Calculations on tetragonal NbPd3(101) on rhombohedral RbYS2(10-14) with r2SCAN+rVV10 yield a shortest interatomic distance across the interface of 2.53 Å and an interfacial dipole of 1.29 eV.

Calculations on P63/mmc Ti(0001) on C2/m MnPS3(001) with r2SCAN+rVV10 yield a shortest interatomic distance across the interface of 2.34 Å.

Calculations on rhombohedral InF3(0001) on rhombohedral IrF3(0001) with r2SCAN+rVV10 yield a shortest interatomic distance across the interface of 2.01 Å.

Calculations on hexagonal Zn(0001) on cubic Rb2Se(111) with r2SCAN+rVV10 yield a shortest interatomic distance across the interface of 2.72 Å and an interfacial dipole of 2.78 eV.